Q: What does PBEsol on HSE06 geometries give for Ti on Si's site in diamond cubic Si (Fd-3m) (charge -1, spin 1/2, about D2d symmetry, nucleus: Si with 4 Si at 2.34 to 2.36 Å, 5.98 Å from the atom with the most spin, mean of 8 alike) (remark: sensitive to the k-mesh; the isotropic part lacks core polarization)?
A: The isotropic ²⁹Si hyperfine coupling a is 1.71 MHz and the axial ²⁹Si hyperfine coupling b (A∥ = a + 2b) is -0.37 MHz.